{"formula": "the reaction Ru(C6H6)(chd)* → Ru(cyclo[CH2CHCHCHCHCH])(C6H6)* + H* on Ru(0001) precovered with 7.5 O per nm²", "case": "1.59 nm² cell, chd: 1,3-cyclohexadiene", "xc": "harmonic transition-state theory on rev-vdW-DF2", "remark": "this method missed its lab check on clean surfaces' barriers; may be too fast, as any rise to the separated fragments isn't counted", "log10 of the forward rate constant in s⁻¹ at 200 °C": 0.8, "log10 of the forward rate constant in s⁻¹ at 300 °C": 2.9, "log10 of the forward rate constant in s⁻¹ at 400 °C": 4.4}
{"formula": "*CH3NHCCH2 → *CH2CNHCH2 + *H over Co(0001)", "xc": "harmonic transition-state theory on optB88-vdW//rev-vdW-DF2", "remark": "the same calculation in rev-vdW-DF2 missed its lab check on barriers", "log10 of the forward rate constant in s⁻¹ at 200 °C": 4.0, "log10 of the forward rate constant in s⁻¹ at 300 °C": 5.5, "log10 of the forward rate constant in s⁻¹ at 400 °C": 6.6, "log10 kb (s⁻¹ per site, unit coverages) at 300 °C": 5.6}
{"formula": "reaction cyclo[CH2CHCHCHCHCH]* → C6H6* + H* on Si-terminated C49-TiSi2(021) (axes a < c < b)", "xc": "harmonic transition-state theory on RPBE//rev-vdW-DF2", "remark": "the surface itself rearranges", "log10 of the forward rate constant in s⁻¹ at 200 °C": 12.5, "log10 of the forward rate constant in s⁻¹ at 300 °C": 12.9, "log10 of the forward rate constant in s⁻¹ at 400 °C": 13.1}
{"formula": "reaction Mo((CH3)3CN)2(N(CH3)2)2* → Mo((CH3)3CN)(N(CH3)2)2* + (CH3)3CN* on Mo(110) precovered with 4.6 NH per nm²", "case": "lateral cell area: 1.75 nm²", "xc": "harmonic transition-state theory on r²SCAN+rVV10//rev-vdW-DF2", "remark": "the same calculation in rev-vdW-DF2 missed its lab check on clean surfaces' barriers; may be too fast, as any rise to the separated fragments isn't counted", "log10 of the forward rate constant in s⁻¹ at 200 °C": 6.8, "log10 of the forward rate constant in s⁻¹ at 300 °C": 8.0, "log10 of the forward rate constant in s⁻¹ at 400 °C": 8.8, "decadic logarithm of the reactive sticking coefficient at 300 °C in the absence of blocking by the layer": 0.0}
{"formula": "Langmuir–Hinshelwood step from Rh(acac)3* and O* to Rh(CH3C(O)CHC(CH2)O)(acac)2* and OH* on Rh(211)", "case": "acac: acetylacetonate", "xc": "harmonic transition-state theory on rev-vdW-DF2", "remark": "this method missed its lab check on barriers", "lg(kf/s⁻¹) at 200 °C, site-normalised, unit coverages": 2.5, "lg(kf/s⁻¹) at 300 °C, site-normalised, unit coverages": 4.1, "lg(kf/s⁻¹) at 400 °C, site-normalised, unit coverages": 5.2, "log10 kb (s⁻¹ per site, unit coverages) at 300 °C": -12.1}
{"formula": "the reaction CH2CHCHC* → CHCHCHC* + H* on Ir(211)", "xc": "harmonic transition-state theory on rev-vdW-DF2", "remark": "this method missed its lab check on barriers", "log10 of the forward rate constant in s⁻¹ at 200 °C": 8.9, "log10 of the forward rate constant in s⁻¹ at 300 °C": 9.6, "log10 of the forward rate constant in s⁻¹ at 400 °C": 10.1, "log10 kb (s⁻¹ per site, unit coverages) at 300 °C": 6.2}
{"formula": "reaction CNH2* → NH2* + C* on Si-terminated hexagonal MoSi2(10-11)", "xc": "harmonic transition-state theory on optB88-vdW//rev-vdW-DF2", "remark": "the same calculation in rev-vdW-DF2 missed its lab check on barriers", "log10 of the forward rate constant in s⁻¹ at 200 °C": -0.7, "log10 of the forward rate constant in s⁻¹ at 300 °C": 1.6, "log10 of the forward rate constant in s⁻¹ at 400 °C": 3.2, "log10 kb (s⁻¹ per site, unit coverages) at 300 °C": -6.8}
{"formula": "the reaction COOH* → CO2* + H* on Co/Si-terminated CoSi(100)", "xc": "harmonic transition-state theory on optB88-vdW//rev-vdW-DF2", "remark": "the same calculation in rev-vdW-DF2 missed its lab check on barriers", "log10 of the forward rate constant in s⁻¹ at 200 °C": 1.9, "log10 of the forward rate constant in s⁻¹ at 300 °C": 3.9, "log10 of the forward rate constant in s⁻¹ at 400 °C": 5.3, "log10 kb (s⁻¹ per site, unit coverages) at 300 °C": 3.9}
{"formula": "the reaction SiHF* → SiH* + F* on Si-terminated IrSi(011) (axes b < a < c)", "xc": "harmonic transition-state theory on RPBE//rev-vdW-DF2", "log10 of the forward rate constant in s⁻¹ at 200 °C": 8.1, "log10 of the forward rate constant in s⁻¹ at 300 °C": 8.8, "log10 of the forward rate constant in s⁻¹ at 400 °C": 9.4, "log10 kb (s⁻¹ per site, unit coverages) at 300 °C": 7.7}
{"formula": "CH3CCH* → CH3CC* + H* on the Al-terminated θ-CuAl2(001) surface", "xc": "harmonic transition-state theory on RPBE//rev-vdW-DF2", "log10 of the forward rate constant in s⁻¹ at 200 °C": -2.2, "log10 of the forward rate constant in s⁻¹ at 300 °C": 0.6, "log10 of the forward rate constant in s⁻¹ at 400 °C": 2.5, "log10 of the reactive sticking probability at 300 °C": -3.0}
{"formula": "*WO2Cl → *WOCl + *O on t-WSi2(112) (tetragonal phase, Si-terminated)", "xc": "harmonic transition-state theory on RPBE//rev-vdW-DF2", "remark": "the saddle has no imaginary mode on a rigid slab", "log10 of the forward rate constant in s⁻¹ at 200 °C": -0.3, "log10 of the forward rate constant in s⁻¹ at 300 °C": 2.0, "log10 of the forward rate constant in s⁻¹ at 400 °C": 3.6}
{"formula": "reaction CuO(cod)* → Cu(cod)* + O* on Cu(111)", "case": "cod: 1,5-cyclooctadiene", "xc": "harmonic transition-state theory on RPBE//rev-vdW-DF2", "remark": "the saddle has no imaginary mode on a rigid slab", "log10 of the forward rate constant in s⁻¹ at 200 °C": 11.6, "log10 of the forward rate constant in s⁻¹ at 300 °C": 11.7, "log10 of the forward rate constant in s⁻¹ at 400 °C": 11.8, "log10 kb (s⁻¹ per site, unit coverages) at 300 °C": 12.3}